According to transition-state theory on rev-vdW-DF2//r2SCAN+rVV10, the reaction O-H* + Mo(PhEt)2 → O-Mo(PhEt)(PhEt·H)* (Mo(PhEt)2 = bis(ethylbenzene)molybdenum) at a full inhibitor layer of trimethoxy(propyl)silane (bound by Si(nPr)(OMe)3 + H* → SiC5H13O2* + CH4O; 2.8 per nm²), less one molecule per cell, on amorphous SiO2 surface bearing 4.1 OH groups per nm² (surface cell area 1.45 nm², p = 10 Pa) (remark: not checked against measurements; an unconfirmed saddle; one patch of a glass that a learned potential made; the slab has a lower form; with estimated vibrations) has a Arrhenius activation energy of the reaction from the adsorbed state (250 °C) of 1.73 eV, a log10 of the rate constant of the reaction from the adsorbed state in s⁻¹ (250 °C) of -3.9 and a log10 of the forward rate per site in s⁻¹, ignoring the reverse reaction (250 °C) of -11.4.

At the transition-state theory on optB88-vdW//r2SCAN+rVV10 level, the reaction N-H* + Ru(EtCp)2 → N-Ru(EtCp)* + EtCpH (Ru(EtCp)2 = bis(ethylcyclopentadienyl)ruthenium) at a full inhibitor layer of benzotriazole (bound by benzotriazole + NH2* → C6H4N3* + NH3; 3.4 per nm²) on amorphous Si3N4, surface groups: 4.3 NH2/nm² + 4.3 NH/nm² (surface cell area 1.16 nm², p = 10 Pa) (remark: not checked against measurements; a structure isn't fully relaxed; from a constrained structure, not a true saddle; its edge-sharing tetrahedra may be unusually reactive; one patch of a glass that a learned potential made; the slab has a lower form; with estimated vibrations) shows a Arrhenius activation energy of the reaction from the adsorbed state (250 °C) of 6.22 eV, a log10 of the rate constant of the reaction from the adsorbed state in s⁻¹ (250 °C) of -47.0 and a log10 of the reaction probability per collision (250 °C) of -57.4.